{"formula": "Mo1 Ti1", "sg": "Cmmm", "xc": "DFT-PBEsol", "formation energy from the elements [eV atom⁻¹]": -0.09}
{"formula": "Nb1 W2", "sg": "P-3m1", "xc": "DFT (LDA)", "density of states N(E) averaged over approximately E_F ± 0.4 eV [states/eV per atom]": 0.472}
{"formula": "Ge4 Nb1 Ti1", "sg": "F222", "case": "Ta-on-Nb substitution, x_Ta = 25%", "xc": "DFT (LDA)", "density of states N(E) averaged over approximately E_F ± 0.4 eV [states/eV per atom]": 0.371}
{"formula": "zinc-blende AlAs", "sg": "F-43m", "case": "(110) surface, 12.2 Å film", "xc": "PBEsol+D3(BJ)", "CBM depth below vacuum [eV]": 4.28, "measured": "AlAs (zincblende, F-43m): electron affinity = 3.5 eV (298 K)"}
{"formula": "YPtCd", "sg": "I4mm", "case": "neutral Cd vacancy, 27-atom cell, from the pure elements", "xc": "PET-OMat-S (machine-learned potential)", "E_f [eV]": 0.09}
{"formula": "Mg4 Na4 P1 Sb3", "sg": "Cm", "case": "neutral Na vacancy (site 4 of 4), 48-atom supercell", "xc": "DFT-r2SCAN", "remark": "doubtful", "net magnetic moment of the simulation cell (spin only) [μ_B]": 0.494, "max. atomic spin moment m_s [μ_B]": 0.023}
{"formula": "Co5 Fe1 N2 V2", "sg": "Fmmm", "xc": "MACE-MPA-0 (machine-learned potential)", "polycrystalline shear modulus in the Voigt-Reuss-Hill approximation [GPa]": 131.2, "aggregate Young's modulus Y (VRH) [GPa]": 327.5, "frequency of the highest optical mode at Γ in the computed cell [cm-1]": 673.7, "ΔH_mix relative to VFe3N (P4/mmm) and VCo3N (P4/mmm) [meV/atom]": -17.52}
{"formula": "C7 Si1", "sg": "P-42m", "case": "neutral H in an interstitial position, 32-atom supercell at +0.8% (001) epitaxial strain", "xc": "DFT-HSE06", "remark": "doubtful", "theoretical maximum gap around the Fermi energy [eV]": 1.490}